Calculated properties

We ran PBEsol ΔSCF on r2SCAN+rVV10 geometries on a Si atom (in C3H9Si; bonded to 3 C, and to O of the surface) of the adsorbed product of the step O-H* + SiMe3(NMe2) → O-SiMe3* + HNMe2 on OH/H-terminated Si(100)-(2×1) (one of each per dimer, all OH on the same side of the dimer row) (adsorbate coverage of 0.85 per nm²) (remark: its lab check passed, but had no case like this; the product may have lower forms) and found that its Si 2p3/2 core ionization energy (relative to the vacuum level of the surface with no adsorbate, calibrated using one experimental peak) is 105.30 eV and its Si 2p3/2 chemical shift referenced to the substrate's own Si 2p3/2 line is 1.59 eV.

We ran r2SCAN ΔSCF on r2SCAN+rVV10 geometries on a Si atom (in a molecule with no bond to the surface; bonded to 2 H and 2 N) of intact adsorbed SiH2(NEt2)2 on CH₃-functionalized a-SiO₂ with 4.1 Si-CH₃ sites per nm² (adsorbate coverage of 0.69 per nm²) (remark: its lab check passed, but had no case like this; one small patch, and a learned potential made the glass) and found that its Si 2p3/2 core ionization energy (relative to the vacuum level of the surface with no adsorbate, calibrated using one experimental peak) is 105.34 eV, its Si 2p3/2 chemical shift referenced to the substrate's own Si 2p3/2 line is -2.75 eV, its initial-state contribution to the Si 2p3/2 core-level shift relative to the substrate peak is -2.44 eV and its Si 2p3/2 core-level shift from the substrate line (final-state part only) is -0.31 eV.